## bare m-HfO2(001) surface, surface Hf atom (bonded to 4 O, and to O of the adsorbate; 0.9 Å below the adsorbate-free surface's top heavy atom) beside intact adsorbed H2O2, surface coverage 0.95 nm⁻²
HSE06 ΔSCF on r2SCAN+rVV10 geometries results
remark: its lab check passed, but had no case like this; the surface is metastable, as it has a lower form; at best metastable, as a reacted form is lower; a bond of the surface opens; less sure for a transition metal in a compound
core-level Hf 4f7/2 binding-energy shift (relative to the substrate's own line): 0.26 eV